DFT results

Formula	Space group	Case	Method	Remark	top zone-centre optical mode [cm^-1]
STeZn₂	R3m, No. 160	+2.25% strain applied along the [0001] axis	PBEsol	without LO-TO splitting	293
FeSeTe	Pmn2₁, No. 31	+0.75% strain applied along the [010] axis	PET-OMat-S (machine-learned potential)	without LO-TO splitting	273